DFT results

Q: What does r2SCAN+rVV10 give for the B2O3(01−11)/Cu3Au(111) interface?
A: The spacing is 2.51 Å.

Task: estimate the r2SCAN meta-GGA result for Zr2CuAl5 in Pbam.
Answer: energy given off on taking up solid Mg 0.09 eV per Mg atom and mass that the first step takes up as Mg 9.6 %

Task: estimate the r2SCAN meta-GGA result for P in Pt at 650 K.
Answer: segregation energy at the deepest site -2.20 eV and volume added per dissolved atom 1.05 Å³

Task: estimate the r2SCAN+rVV10 result for Na(100) [Im-3m]/NiSi(111) [Pnma].
Answer: work of separation 1.50 J/m², shortest distance across 2.73 Å and contact potential -1.85 eV

Q: What does r2SCAN meta-GGA give for In3GaN4 in Cm?
A: The shear modulus is 65 GPa and the Young's modulus is 171 GPa.

Task: estimate the a dielectric-dependent hybrid with spin–orbit coupling result for the BaxPb1−xTiO3 (x = 0.5)–Sr0.5Pb0.5Zr0.25Sn0.75O3 heterointerface (substrate: Sr0.5Pb0.5Zr0.25Sn0.75O3(001)) (remark: this method failed a lab check: barrier for electrons).
Answer: electron barrier from the first layer into the second 1.50 eV

Task: estimate the r2SCAN+rVV10 with HSE06 band edges result for PdS2 monolayer supported on Mg(0001) (remark: the sheet didn't stay whole; this method failed a lab check: a barrier's change between two contacts, against spectra).
Answer: electron barrier 0.659 eV and hole barrier 1.58 eV

Task: estimate the r2SCAN+rVV10 result for Zr5Si3(10-10) [P63/mcm]/HgCdTe2(100) [P-4m2] [zincblende (110)] (remark: this method failed a lab check: work of separation).
Answer: work of separation 2.25 J/m²

Q: What does r2SCAN+rVV10 give for Ia-3 Sc2O3(100) on Fm-3m SnTe(100)?
A: The work of separation is 1.11 J/m², the shortest distance across is 2.09 Å and the interface dipole is -1.48 eV.

Task: estimate the r2SCAN+rVV10 with HSE06 band edges result for P6222 NbGe2(10-10) on P-3m1 AgScSe2(10-10) (remark: this method failed a lab check: a barrier's change between two metals on one substrate).
Answer: electron barrier 0.545 eV and hole barrier 0.806 eV

Q: What does r2SCAN with HSE06 band edges give for MnMo on amorphous SiO2 (remark: a learned potential made the glass; doubtful)?
A: The hole barrier is 5.05 eV.

Task: estimate the DD-r2SCANH with spin-orbit coupling result for BaCaI4 in P2/c.
Answer: excess of the least direct gap over the band gap by DD-r2SCANH 0.03 eV

Q: What does r2SCAN+rVV10 give for TbNiSb(110) [F-43m]/GaAs(110) [F-43m]?
A: The work of separation is 1.36 J/m², the shortest distance across is 2.39 Å and the interface dipole is -0.989 eV.

Task: estimate the r2SCAN+rVV10 result for NbAs2(001) [C2/m]/InP(110) [F-43m].
Answer: shortest distance across 2.47 Å and interface dipole -0.869 eV

Task: estimate the r2SCAN with HSE06 band edges result for the Co3Nb/amorphous SiO2 interface (remark: a learned potential made the glass; doubtful).
Answer: hole barrier 5.11 eV

Q: What does r2SCAN meta-GGA give for Cd4Al6O12Te in I-43m?
A: The net magnetic moment is 0.00 μB/atom.

Task: estimate the r2SCAN+rVV10 result for Na(110) [Im-3m]/Nb5Se4(110) [I4/m].
Answer: work of separation 0.907 J/m², shortest distance across 2.83 Å and contact potential -0.863 eV

Task: estimate the r2SCAN+rVV10 result for Nb(110) [Im-3m]/ZnPtF6(01-12) [R-3] (remark: this method failed a lab check: work of separation).
Answer: work of separation 5.17 J/m²

Q: What does r2SCAN+rVV10 give for Fm-3m NaF(100) on P63/mmc InGaO3(10-12)?
A: The work of separation is 0.835 J/m², the shortest distance across is 2.18 Å and the interface dipole is -3.47 eV.

Task: estimate the r2SCAN+rVV10 result for PtGe(101) [Pnma]/BAs(110) [F-43m].
Answer: shortest distance across 2.03 Å and interface dipole -0.344 eV

Q: What does r2SCAN+rVV10 with HSE06 band edges give for a VN(100) [Fm-3m] contact to Cs2ZrCl6(100) [Fm-3m] (remark: this method failed a lab check: a barrier's change between two metals on one substrate)?
A: The electron barrier is 1.47 eV and the hole barrier is 3.45 eV.

Q: What does r2SCAN+rVV10 with HSE06 band edges give for RbLaO2(10-11) [R-3m] with an InSe(0001) [P63/mmc] overlayer?
A: The valence offset (film less substrate) is -0.380 eV and the conduction offset (film less substrate) is -4.00 eV.

Task: estimate the r2SCAN+rVV10 result for Ag(100) [Fm-3m]/CaCN2(01-12) [R-3m] (remark: this method failed a lab check: work of separation).
Answer: work of separation 0.593 J/m²

Q: What does r2SCAN+rVV10 with HSE06 band edges give for Pr2O2Se(0001) [P-3m1] with a Pr2O3(0001) [P-3m1] overlayer (remark: 4f levels left out)?
A: The valence offset (film less substrate) is -1.62 eV and the conduction offset (film less substrate) is 0.574 eV.

Q: What does r2SCAN+rVV10 give for CdTe(110) [F-43m]/Na2O(111) [Fm-3m], fit 3?
A: The work of separation is 0.209 J/m², the shortest distance across is 3.16 Å and the interface dipole is 0.982 eV.

Task: estimate the r2SCAN+rVV10 with HSE06 band edges result for KLaTe2(01-12) [R-3m] with a HfSiO4(110) [I41/amd] overlayer.
Answer: valence offset (film less substrate) -3.69 eV and conduction offset (film less substrate) 1.64 eV

Task: estimate the HSE06 with spin–orbit coupling result for the AlxGa1−xN (x = 0.6875)–AlxGa1−xN (x = 0.875) heterointerface (substrate: Al0.6875Ga0.3125N(0001)).
Answer: electron barrier from the first layer into the second 0.308 eV, calculated first layer's gap 4.75 eV and calculated second layer's gap 5.16 eV

Q: What does HSE06 with spin–orbit coupling give for the InxGa1−xAs (x = 0.25)–Al0.75Ga0.25As0.9375Sb0.0625 heterointerface (substrate: GaAs(001))?
A: The electron barrier from the first layer into the second is 0.448 eV, the hole barrier from the first layer into the second is 0.389 eV, the calculated first layer's gap is 0.950 eV and the calculated second layer's gap is 1.79 eV.

Task: estimate the r2SCAN meta-GGA result for a (2-1-12) slab of Mn4FeGe3 in P-31m.
Answer: surface energy 1.27 J/m2

Task: estimate the r2SCAN+rVV10 result for La2BiO2(103) [I4/mmm]/TaN(100) [Fm-3m].
Answer: work of separation 1.60 J/m², shortest distance across 2.04 Å and contact potential 0.424 eV

Task: estimate the r2SCAN+rVV10 with HSE06 band edges result for an IrGe(001) [Pnma] contact to Bi2SiO5(100) [Cmc21] (remark: this method failed a lab check: a barrier's change between two metals on one substrate).
Answer: electron barrier 1.40 eV and hole barrier 2.34 eV

Q: What does r2SCAN+rVV10 with HSE06 band edges give for R-3m RbNdO2(10-14) on Fd-3m Si(110) (remark: 4f levels left out)?
A: The valence offset (film less substrate) is -1.66 eV and the conduction offset (film less substrate) is 2.01 eV.